DFT results

* Zr2IrAl3 (space group P63/mmc): DFT-r2SCAN G-modulus 97 GPa, E 240 GPa
* In2Ga4O9 (space group P63/mcm): DFT-r2SCAN G-modulus 87 GPa, E 228 GPa
* NaTaN2 (space group Pmmn): r²SCAN+rVV10 G-modulus 74 GPa, E 191 GPa
* RbSc21Se30 (space group C2/m): DFT-r2SCAN G-modulus 16 GPa, E 41 GPa
* RuPdCu (space group R-3m): DFT-r2SCAN G-modulus 90 GPa, E 237 GPa
* Hf5Zr2N2 (space group C2/m): DFT-r2SCAN G-modulus 60 GPa, E 159 GPa
* Nb18N19 (space group P-4m2): DFT-r2SCAN G-modulus 220 GPa, E 539 GPa
* La12OCl34 (space group P-1): DFT-r2SCAN G-modulus 16 GPa, E 42 GPa
* In2Ti4N3 (space group R-3m): DFT-r2SCAN G-modulus 98.3 GPa, E 246 GPa
* Ti2TaW2C5 (space group R-3m): DFT-r2SCAN G-modulus 195 GPa, E 488 GPa
* CoSc5Se5 (space group C2/m): DFT-PBEsol G-modulus 32 GPa, E 84 GPa
* CeTh3C4 (space group P4/mmm): r²SCAN+rVV10 G-modulus 71 GPa, E 183 GPa